Calculated properties

We ran r²SCAN on r²SCAN+rVV10 geometries on a free-standing (101) slab of polar orthorhombic (Pca21) HfO2 with 4 cation layers (uncapped clean surfaces, c-axis polar) (remark: not checked against measurements; it may have no barrier to the lower form; only metastable) and found that its vacuum level difference between the polar faces (positive minus negative) is -1.14 eV.